Simulation summary

Crystal & Symmetry & System & Method & Remark & E_form [eV atom⁻¹] \\
\hline
Ge₂SbGaTe₅ & No. 156 & - & GGA-PBEsol & doubtful: it includes the strain energy of another functional's geometry & -0.15 \\
Ni₃Pt₃PdMn & No. 99 & - & SevenNet-l3i5 (machine-learned potential) & - & -0.04 \\
NiCo₄Ge & No. 187 & - & MACE-MPA-0 (machine-learned potential) & - & 0.03 \\
Sn₃Ag₁₂Sb & No. 25 & - & r²SCAN & - & 0.02 \\
MoTaS₄ & No. 187 & - & GGA-PBE & doubtful: it includes the strain energy of another functional's geometry & -1.02 \\
GaAl2N3 & Cm & Cm order with 50% unlike pairs & PBE+D3 & doubtful: it includes the strain energy of another functional's geometry & -1.09 \\
Co3Bi2Te2 & C2/m & - & MACE-MPA-0 (machine-learned potential) & - & -0.03 \\
Hf₂GeO₆ & No. 139 & - & GGA-PBEsol & - & -2.73 \\
Sn₆Mn₆Sc & No. 191 & - & LDA & doubtful: it includes the strain energy of another functional's geometry & -0.06 \\
ordered Sn₀.₅Si₀.₅O₂ & No. 4 & - & LDA & doubtful: it includes the strain energy of another functional's geometry & -2.32 \\
SnC & Fm-3m & - & PET-MAD-S 1.6 (machine-learned potential) & doubtful: it includes the strain energy of another functional's geometry & 1.25 \\
NbAl₄C₄ & No. 164 & - & GGA-PBE & - & -0.21 \\
YIn4N5 & Immm & - & GGA-PBE & - & -0.10 \\
ZnHgSeTe & P3m1 & - & SevenNet-0 (machine-learned potential) & - & -0.38 \\
SnHfGeSiO₈ & No. 2 & - & LDA & - & -2.70 \\
ordered CaZr₀.₅Hf₀.₅O₃ & No. 123 & - & MACE-MPA-0 (machine-learned potential) & - & -3.31 \\
Co2GeSi & Pmma & - & PET-OMat-S (machine-learned potential) & - & -0.19 \\
Sc3B5N8 & Pmm2 & - & PET-OMat-S (machine-learned potential) & doubtful: it includes the strain energy of another functional's geometry & -0.75 \\
Ni4ZnPb & P-6m2 & - & PET-OMat-S (machine-learned potential) & - & 0.11 \\
IrNiCu2Al4 & Pmmm & - & PET-OMat-S (machine-learned potential) & - & -0.50 \\
AuNaClBr & No. 160 & - & MACE-MPA-0 (machine-learned potential) & - & -0.93 \\
Ge₂InSb₃Se₈ & No. 21 & - & GGA-PBE & doubtful: it includes the strain energy of another functional's geometry & -0.14 \\
VAsCl & Amm2 & - & rVV10 & doubtful: it includes the strain energy of another functional's geometry & -0.48 \\
Na6CTe & P-6m2 & - & PBE+D3(BJ) & doubtful: it includes the strain energy of another functional's geometry & 0.21 \\
InGa4Sb3As2 & R3m & - & AM05 & doubtful: it includes the strain energy of another functional's geometry & -0.14 \\
NbV₂TiSi₄ & No. 25 & - & PET-MAD-S 1.6 (machine-learned potential) & - & -0.34 \\
PTaO₄ & No. 63 & - & r²SCAN+D3(BJ)-ATM & - & -2.36 \\
Sn₂SbNbO₆ & No. 25 & - & GGA-PBE & doubtful: it includes the strain energy of another functional's geometry & -1.52 \\
Sn₂Mg₃O₅ & No. 71 & - & PBE+D3 & doubtful: it includes the strain energy of another functional's geometry & -2.04 \\
Pd₂AgGe & No. 225 & - & GGA-PBEsol & - & -0.26 \\
MnCuP & No. 129 & - & MACE-MPA-0 (machine-learned potential) & - & -0.22 \\
InSbSeTe₂ & - & sheet & PET-OMAD-S (machine-learned potential) & - & -0.24 \\